Calculated properties

The (La(Al)–Y(Al)) defect complex in corundum (aluminum oxide) (charge +1, spin 1/2, about C1 symmetry, nucleus: O with 4 Al at 1.86 to 1.98 Å, 2.61 Å from the atom with the most spin) was studied in DFT-HSE06, where its ¹⁷O principal hyperfine coupling constant (smallest in magnitude) equals 1.11 MHz, its principal component of A(¹⁷O) with the second-largest magnitude equals 1.15 MHz, its ¹⁷O A-tensor eigenvalue of largest magnitude equals -9.74 MHz and its core-polarisation term of the isotropic ¹⁷O HFCC equals 2.80 MHz.
Within DFT-HSE06, Mg on Hf's site next to interstitial Li in monoclinic HfO2 (P21/c) (charge 0, spin 1/2, about C1 symmetry, nucleus: O with 3 Hf at 2.03 to 2.15 Å, 2.83 Å from the atom with the most spin) (remark: this charge is never the stable one) is found to have a ¹⁷O principal hyperfine coupling constant (smallest in magnitude) of 0.29 MHz, a principal component of A(¹⁷O) with the second-largest magnitude of 0.63 MHz, a ¹⁷O A-tensor eigenvalue of largest magnitude of -18.9 MHz and a core-polarisation term of the isotropic ¹⁷O HFCC of 5.34 MHz.